Calculated properties

* amorphous phase of In-Ga-Zn-O with 2:1:3 cation stoichiometry, In atom (with a share of the trapped electrons; neighbours O at 2.07, 2.21, 2.27 and 2.46 Å; nearest metal Zn at 2.55 Å; 1.76 Å from the defect) at an O vacancy (charge 0; the missing O was bonded to 1 In and 2 Zn; nearest metals Zn at 1.2 Å, In at 1.8 Å, Zn at 2.5 Å, Zn at 3.3 Å and Zn at 3.3 Å): HSE06 ΔSCF on r2SCAN geometries (remark: not checked against measurements; a learned potential made the glass) In 3d chemical shift in binding energy, referenced to the average of all In sites in the defect-free film -0.25 eV
* amorphous phase of In-Ga-Zn-O with 2:1:1 cation stoichiometry, In atom (neighbours O at 2.16, 2.18, 2.22, 2.24 and 2.37 Å; H at 1.77 Å; nearest metal Ga at 2.89 Å; 1.77 Å from the defect) at interstitial H (charge -1; as H on metal; nearest metals In at 1.8 Å, In at 2.7 Å, Zn at 2.8 Å, Zn at 2.9 Å and Zn at 3.5 Å): HSE06 ΔSCF on r2SCAN geometries (remark: not checked against measurements; a learned potential made the glass; usually not the lowest form at this charge; without the cell's charged background, about 0.2 eV higher per unit of positive charge) In 3d chemical shift in binding energy, referenced to the average of all In sites in the defect-free film -0.16 eV